DFT (r2SCAN) run on tetragonal ordered Cd₀.₅Zn₀.₅O [I4̄2d, #122] finished: bulk modulus = 126 GPa
r2SCAN, against HSE06's band edges run on TiSn4O10 [P-1], interstitial O finished: defect's donor level, below the conduction-band bottom = 2.83 eV, defect's acceptor level, above the valence-band top = 2.86 eV, defect's deepest level, from the nearer band edge = 0.87 eV
DFT (r2SCAN) run on trigonal BaCa₂MgSi₂O₈ [P3̄, #147] finished: formation energy = -3.27 eV/atom
hybrid DFT (HSE06) run on LaSb3S6 [P21/m] finished: theoretical least direct gap = 1.70 eV, density = 4.33 g/cm³, energy above competing phases = -6 meV/atom
RPBE run on NbW4 [C2/m] finished: adsorption energy of H by RPBE = -0.85 eV, adsorption energy of OH by RPBE = -1.869 eV, adsorption energy of H less that of OH by RPBE = 1.02 eV
DFT (r2SCAN) run on tetragonal MoRh₁₈Zn₁₀B₈ [P4/mbm, #127] finished: density = 9.87 g/cm³, energy above competing phases = 49 meV/atom, cohesive energy = 4.96 eV/atom, states at Fermi level = 0.30 per eV per atom
DFT (r2SCAN) run on orthorhombic ZnBe₂S₃ [Fdd2, #43] finished: shear modulus = 55 GPa, Young's modulus = 138 GPa
r2SCAN+rVV10 run on NaCl-type ScP finished: bulk modulus = 105 GPa
DFT (r2SCAN) run on orthorhombic MgNi₂O₃(O₂) [Cmcm, #63] finished: formation energy = -1.21 eV/atom
r2SCAN0 run on cubic ScHf₇O₁₆ [Fm3̄m, #225] finished: formation energy = -3.65 eV/atom
the study of a defect (r2SCAN, against HSE06's band edges, with one trapped carrier's self-interaction removed) run on orthorhombic YAl₂N₃ [Cmc2₁, #36], Znᵢ center finished: defect's formation energy in mid-gap, under the growth that favours it = 3.34 eV, interstitial's formation energy in mid-gap, from its element = 3.34 eV
DFT (r2SCAN) run on orthorhombic Ir₂Si [Pnma, #62] finished: bulk modulus = 303 GPa
DFT (r2SCAN) run on cubic ordered Zr₀.₁₂₅Ti₀.₈₇₅N [Fm3̄m, #225], isolated As solute atom finished: heat of solution of As on N's site = 2.12 eV, heat of solution of As on N's site at saturation = 3.80 eV, change of volume by one atom of As on N's site = 14.3 Å³
DFT (r2SCAN) run on Y4GeN3 [P63/mmc] finished: formation energy = -1.64 eV/atom
DFT (r2SCAN) run on YZrNi2 [P21/m] finished: elongation of the equilibrium shape = 1.17, flatness of the equilibrium shape = 1.03, share of the equilibrium shape on its main form of face = 21 %, mean surface energy of the equilibrium shape = 1.48 J/m², formation energy of a 5 nm particle = -0.190 eV per atom, sphericity of the equilibrium shape = 0.93
HSE06 with spin-orbit coupling where it matters, at 300 K run on orthorhombic Sc₂TeSe₂ [Fddd, #70], carriers: holes finished: density-of-states mass of the holes in HSE06 = 0.32 mₑ